DFT results

| Compound | Symmetry | System | Method | Remark | Average Poisson strain [%] |
|---|---|---|---|---|---|
| O3RuSr | I4/mcm | +2.4% uniaxial strain along [110] | DFT (LDA) | - | -0.732 |
| Mo5W | P4/mmm | -0.8% uniaxial strain along [001] | DFT-PBEsol | - | 0.212 |
| CdNSbSi | P3m1 | +0.75% uniaxial strain along [1-100] | DFT-PBE | - | -0.181 |
| NbWC | P3m1 | -0.5% uniaxial strain along [11-20] | DFT-PBEsol | - | 0.122 |
| PbSn2Se3 | P-3m1 | -1.5% uniaxial strain along [0001] | DFT-PBEsol | - | 0.538 |
| Al2AsGa2N3 | P3m1 | +2% uniaxial strain along [11-20] | DFT-PBE | - | -0.442 |
| CdI2-type Se2Sn | - | +1.5% uniaxial strain along [1-100] | PBE+D3(BJ) | - | -0.513 |
| Ag8AlCu7 | P3m1 | +1.5% uniaxial strain along [11-20] | DFT-PBE | - | -0.566 |
| HgS3SeZn3 | P3m1 | +3% uniaxial strain along [1-100] | DFT-PBEsol | - | -0.910 |
| ordered WS0.25Se1.75 | P3m1 | -1% uniaxial strain along [11-20] | PBE+D3(BJ) | - | 0.164 |
| Ge3Si3N8 | P-6 | -0.5% uniaxial strain along [0001] | DFT-PBEsol | - | 0.099 |
| Al6MoTi | P4/mmm | +2% uniaxial strain along [001] | DFT-PBE | - | -0.308 |
| AlCuLa2 | P4/mmm | -1.5% uniaxial strain along [001] | DFT-PBE | - | 0.568 |
| GeSi3O8 | P3 | +1.6% uniaxial strain along [0001] | DFT-PBEsol | - | -0.616 |
| CoFe6Pt | P4/mmm | -1% uniaxial strain along [110] | DFT-PBE | - | 0.375 |
| SSeZr | P3m1 | -1.2% uniaxial strain along [11-20] | PBE+D3(BJ) | - | 0.211 |
| MoSe3TaTe | P3m1 | -0.5% uniaxial strain along [1-100] | rev-vdW-DF2 | - | 0.106 |
| ZnPbO2 | P4mm | +1.6% uniaxial strain along [110] | rev-vdW-DF2 | - | -0.747 |
| Mn3O8V | R-3m | +2.25% uniaxial strain along [11-20] | PBE+D3(BJ) | - | -0.634 |
| ordered W0.25Mo0.75N | P-6m2 | -1.5% uniaxial strain along [0001] | DFT-PBEsol | - | 0.381 |
| ordered In0.5Ga0.5N | Pmc21 | -1% uniaxial strain along [001] | DFT-PBE | doubtful | 0.306 |
| C3GeSn4 | P3m1 | -1% uniaxial strain along [1-100] | rev-vdW-DF2 | - | 0.259 |
| Al2LaO6Y | R32 | -2% uniaxial strain along [0001] | DFT-PBE | - | 0.371 |
| ordered CdS0.5Se0.5 | P3m1 | +2% uniaxial strain along [0001] | DFT-PBE | - | -0.593 |